Simulation summary

crystal; space group; system; experiment; functional; remark; calculated band gap [eV]
Ba1 Eu4 Y1; P4/mmm; -; -; HSE06; doubtful: it relaxed to a cell whose proportions differ from the given one's by over 8%; 0.00
Be1 Se1; P4/nmm; -; Be1 Se1 (F-43m): band gap 4.0 eV; HISS; -; 3.94
Lu1 Sb1 Se1; I4/mmm; in the unit cell of ScSbSe; -; PBEsol; -; 0.00
Ag1 As1 Ca2; Fm3̄m; -; -; PBE0; doubtful: the k-points may have missed a band edge, or a crossing of bands; 0.70
Hg1 S2 Te2 Zn3; R3m; -; -; HSE06; -; 0.24
Al4 Ga1 In1 P6; P3m1; under biaxial strain of -3% in the (0001) plane; -; HSE06; -; 1.36
Ru1 W2; P4/mmm; -; -; HSE06; -; 0.00
Ga4GeAs2Se; I-42m; -; -; GW (G0W0@HSE06); -; 1.54
Cs2GeF2Cl4; I4/mmm; at 1 GPa; -; HSE06; -; 4.39
Ca1 F6 Na1 Sc1; P3; -; -; HSE06; -; 8.82
Au1 Mg1 Pd1 Pt1; Pmmm; -; -; LDA; -; 0.00
MgIn2GeO6; R-3; on the lattice of MgLa2GeO6; -; PBEsol; -; 1.52
Cu3PS4; Pmn21; -1.5% biaxial strain in the (010) plane; -; r²SCAN; -; 1.43
Ge4 Se1 Te3; P4/mmm; -; -; N12-SX; -; 0.36
Al1 Co2 Nb1 Ni1 Ti1; C2/m; -; -; PBEsol; -; 0.00
CrPt4; I4/m; -; -; HSEsol; not the ground state; 0.00
C2 N4 Nb1 Ta5; Amm2; -; -; AM05; -; 0.00
B1 Ga1 N1 P1; P3m1; under biaxial strain of -3% in the (101̄0) plane; -; HSE06; -; 1.45
Mg1 N1 Y3; Pm3̄m; under biaxial strain of -3% in the (001) plane; -; r²SCAN; -; 0.00
Al1 Mg1 Zr8; P4/m; -; -; TM; -; 0.00
Pb5SSe2Te2; R3m; -; -; PBE0; -; 1.28
Ba1 Sn2 Te3; P3̄m1; -; -; HSE06; -; 1.16
Hg4 Se4 Sn1 Te1; R3m; -; -; N12; -; 0.00
Al4 As1 Ga1 Sb4; Imm2; -; -; optB88-vdW; -; 0.66
Br1 O6 Pd1 Rb1; P312; in the unit cell of CsPdO₆Br; -; evGW0@PBEsol; -; 3.44
Au1 Cd1 Ge2 La1; I4̄m2; -; -; PBEsol+SOC; -; 0.00
Ru2 Si1; Fm3̄m; -; -; HSEsol; -; 0.00
ramsdellite TiO₂; Pnma; pressure: 5 GPa; TiO2 (anatase, I41/amd) at ambient pressure: band gap 3.23 eV; HISS; -; 4.98
Au1 Ca1 La2; R3̄m; -; -; HSE06; -; 0.00
NaLuAs2O7; C2; on the lattice of NaScAs2O7; -; DD-RSH-CAM; -; 8.33
As2 Se3; P3̄m1; under biaxial strain of +2.4% in the (0001) plane; unstrained As2 Se3 (amorphous): optical gap 1.76 eV (Tauc plot); r²SCAN+D3(BJ); -; 0.45
In5Ga2P5As2; R3m; +0.75% biaxial strain in the (0001) plane; -; RS-DDH; -; 0.68